r²SCAN run on MgPb3SnS5 (Cm), Ag substituting for Pb (site 2 of 3), 1 in 9 finished: a = 13.58 angstrom, b = 4.020 angstrom, lattice constant c = 10.17 angstrom, mean distance between the dopant and its 6 nearest neighbours = 2.889 angstrom, change in average atomic volume = -3.060 %
r2SCAN+D3(BJ) run on ordered Sn0.5Si0.5C (R3m), substitutional aluminum impurity at the tin site, 1 in 7 (remark: doubtful: it includes the strain energy of another functional's geometry) finished: substitutional energy = -1.87 eV